r2SCAN ΔSCF on r2SCAN+rVV10 geometries predicts that a C atom (in C12H33N4Zr; bonded to 3 H and C; C-C 1.53 Å; one of 3 alike) of reacted Zr(NEtMe)4 (turned into C12H33N4Zr (with H from the slab, on O)) on β-Si3N4(0001) with 6.0 OH and 6.0 NH per nm² (coverage 0.67 per nm²) (remark: its lab check passed, but had no case like this; the surface is metastable, as it has a lower form; other products may be lower) has a core-level C 1s binding energy (from the vacuum level of the adsorbate-free surface, calibrated to one measured line) of 290.02 eV. PBEsol ΔSCF on r2SCAN+rVV10 geometries gives a C atom (bonded to 3 H and Al; C-Al 1.96 Å) of intact adsorbed AlMe2Cl on hydroxylated α-quartz SiO2(10-10) with 7.6 vicinal silanol groups per nm² (areal coverage of 0.76 per square nanometer) (remark: its lab check passed, but had no case like this) a core-level C 1s binding energy (from the vacuum level of the adsorbate-free surface, calibrated to one measured line) of 289.00 eV. HSE06 ΔSCF on r2SCAN+rVV10 geometries gives a C atom (bonded to 3 H and C) of intact adsorbed EtOH on fluorinated monoclinic HfO2(001) with 7.6 × 10¹⁴ bridging F atoms/cm² (areal coverage of 0.95 per square nanometer) (remark: its lab check passed, but had no case like this; one of several forms of this termination; the surface is metastable, as it has a lower form) a core-level C 1s binding energy (from the vacuum level of the adsorbate-free surface, calibrated to one measured line) of 290.99 eV. HSE06 ΔSCF on r2SCAN+rVV10 geometries gives a C atom (in C2H6InO; bonded to 2 H, C and In) of the adsorbed product of the step O-InEt2* + H2O → O-InEt(OH)* + C2H6 (earlier: InEt3 binds at O-H and loses Et as C2H6) on hydroxyl-terminated wurtzite ZnO(0001) with bridging OH at a surface density of 5.6 nm⁻² (areal coverage of 0.92 per square nanometer) (remark: its lab check passed, but had no case like this; the slab has an unscreened polarization field; the slab's own field lowers the top's lines by roughly 0.2 eV against the substrate's; the product may have lower forms) a core-level C 1s binding energy (from the vacuum level of the adsorbate-free surface, calibrated to one measured line) of 287.83 eV. PBEsol ΔSCF on r2SCAN+rVV10 geometries gives a C atom (bonded to H and 2 C; one of 5 alike) of intact adsorbed aniline on Cl-terminated Si0.5Ge0.5(100)-(2×1) (one Cl per dimer atom) (areal coverage of 0.82 per square nanometer) (remark: one random arrangement of the alloy) a core-level C 1s binding energy (from the vacuum level of the adsorbate-free surface, calibrated to one measured line) of 290.31 eV. RPBE ΔSCF on r2SCAN+rVV10 geometries gives a C atom (in CH3; bonded to 3 H, and to 3 Cu of the surface) of the adsorbed product of the step AlMe2(OiPr) → AlMe(OiPr)* + Me* on bare Cu(111) (coverage 1.14 per nm²) (remark: its lab check passed, but had no case like this; the product may have lower forms) a core-level C 1s binding energy (from the Fermi level, calibrated to one measured line) of 283.77 eV. HSE06 ΔSCF on r2SCAN+rVV10 geometries predicts that a C atom (bonded to 3 H and Si; one of 3 alike) of intact adsorbed SiMe3(OMe) on bare (-111) surface of monoclinic ZrO2 (areal coverage of 0.75 per square nanometer) (remark: its lab check passed, but had no case like this; at best metastable, as a reacted form is lower) has a core-level C 1s binding energy (from the vacuum level of the adsorbate-free surface, calibrated to one measured line) of 290.12 eV. PBEsol ΔSCF on r2SCAN+rVV10 geometries predicts that a C atom (bonded to H, 2 C and Co; one of 4 alike) of intact adsorbed CoCp2 on distorted form of the adsorbate-free c-TaN(100) surface (areal coverage of 0.65 per square nanometer) (remark: its lab check passed, but had no case like this; the thin slab distorts; the surface is metastable, as it has a lower form; partly dissociated, with a bond stretched by over 18%; the slab is probably too thin, so it may be 0.4 eV off) has a core-level C 1s binding energy (from the Fermi level, calibrated to one measured line) of 284.29 eV. HSE06 ΔSCF on r2SCAN+rVV10 geometries predicts that a C atom (in a molecule with no bond to the surface; bonded to N and 2 C; C-N 1.37 Å, C-C 1.40 to 1.41 Å) of intact adsorbed benzotriazole on hydroxyl-terminated α-Al2O3(0001) at a bridging OH coverage of 15.3 nm⁻² (areal coverage of 0.73 per square nanometer) (remark: its lab check passed, but had no case like this) has a core-level C 1s binding energy (from the vacuum level of the adsorbate-free surface, calibrated to one measured line) of 290.12 eV. r2SCAN ΔSCF on r2SCAN+rVV10 geometries gives a C atom (in C5MoO5; bonded to O and Mo) of reacted Mo(CO)6 (split into C5MoO5 (on Pd) and CO (on Pd)) on clean Pd(111) surface (areal coverage of 0.95 per square nanometer) (remark: its lab check passed, but had no case like this; other products may be lower; a charge-transfer final state, so the main line may lie higher) a core-level C 1s binding energy (from the Fermi level, calibrated to one measured line) of 285.57 eV.